* Hf0.5Zr0.5O2 in the tetragonal P42/nmc structure with Ga replacing 6.25% of the cations, charge-balanced by vacancies on 1.56% of the O sites, on a (001) polar-phase template at -1% epitaxial strain, in its own energetically favored orientation, one Hf15Zr15Ga2O63 quasirandom configuration: r2SCAN+rVV10 cell volume divided by the number of cation sites 32.78 Å3, mean biaxial stress (tension positive) -3.4 GPa
* AgCl(100), reaction Ag* + Cl* + HNMe2(g) → Ag vacancy + Ag(NMe2)(g) + HCl(g) at a top Ag atom (originally bonded to 4 Cl), 1.81 nm² cell: rev-vdW-DF2//r2SCAN+rVV10 (remark: r2SCAN+rVV10 missed its lab check on which materials etch; the whole slab distorted, so it may not be the real surface) overall reaction energy per removed atom 3.82 eV
* vacancy-compensated Fe-doped Pca2₁ Hf0.5Zr0.5O2, Fe on 18.8% of cation sites and vacancies on 4.69% of O sites, unstressed, disorder represented by a single Hf13Zr13Fe6O61 quasirandom cell: HSE06 on r2SCAN+rVV10 geometries (remark: not checked against measurements) calculated band-gap energy (counting any defect levels) 3.3 eV
* Ru [P63/mmc], Cd on Ru's site: RPBE + defect scattering theory direction-averaged residual resistivity per atomic percent in the dilute limit 6.48 μΩ cm per at.%
* P42/nmc tetragonal ZrO2 containing 3.12% lutetium and 3.12% tantalum on the metal sites, unstressed, disorder represented by a single Zr30LuTaO64 quasirandom cell: DFT (PBEsol) (remark: not checked against measurements) mean high-frequency relative permittivity 5.57
* amorphous In-Ga oxide (In:Ga = 3:1), In atom (bonded to 6 O; 3.84 Å from the defect) at interstitial H (charge +1; as a hydroxyl; nearest metals Ga at 2.4 Å, In at 2.5 Å, Ga at 2.5 Å, In at 2.6 Å and In at 3.3 Å): HSE06 on r2SCAN geometries (remark: such values missed their lab check, which had only other elements; a learned potential made the glass) ¹¹⁵In NQCC (C_Q) 88 MHz
* α-AlF3 [R-3c], Y on Al's site: DD-RSH-CAM shortest Y–F bond length, q = +1 2.07 Å, Y dopant offset from the lattice site at q = +1 0.11 Å, shortest Y–F bond length, q = 0 2.08 Å, Y dopant offset from the lattice site at q = 0 0.01 Å
* monoclinic ZrO2, germanium dopant on a zirconium site next to a carbon dopant on an oxygen site (Ge(Zr)–C(O)), +2 charge state, on the oxygen site with 3 zirconium neighbors between 2.05 and 2.16 Å: DFT (r2SCAN) (remark: such values missed their lab check) O 1s binding energy shift relative to defect-free bulk in the initial-state approximation (single atom 4.2 Å from the defect centre) 0.50 eV, O 1s binding energy shift relative to defect-free bulk in the initial-state approximation (single atom 5.3 Å from the defect centre) 0.52 eV
* reactant complex of the gas-phase ligand exchange Cu(Me-amd) + SiH2Cl2 → CuCl + SiH2ClN(C(CH3)(NCH3))(CH3), singlet; Me-amd: N,N'-dimethylacetamidinate: r2SCAN-D4//ωB97X-D3(BJ) (remark: not checked against measurements) enthalpy change from the free reactants at 298 K -129.7 kJ/mol
* the gas-phase dissociative ionization e⁻ + MoO2EtCl → Mo(O)EtCl + O⁺ + 2 e⁻: CCSD(T)//ωB97X-D3(BJ) (remark: not checked against measurements; a large triples correction; a ground state's spin is unsure) thermochemical reaction threshold ΔE(0 K) 20.01 eV
* electron-induced heterolytic cleavage SbO2Cl → SbOCl⁺ + O⁻ in the gas phase: B2GP-PLYP-D3(BJ)//ωB97X-D3(BJ) (remark: not checked against measurements) thermochemical reaction threshold ΔE(0 K) 10.90 eV
* an O vacancy in amorphous In-Ga oxide (In:Ga = 1:2), 180-atom sample no. 7, Fermi level at the conduction band minimum, against ½O2: HISS (remark: a learned potential made the glass; not checked against measurements) E_f + Em (lowest formation energy, long-range migration barrier), q = +2 5.05 eV